Calculated properties

At the vdW-DF3-opt1 level, SrInGaS4 (I222) (remark: doubtful: it includes the strain energy of another functional's geometry) shows an energy relative to the composition-weighted average of SrIn2S4 and SrGa2S4 in their I422 forms of 4.327 meV per atom.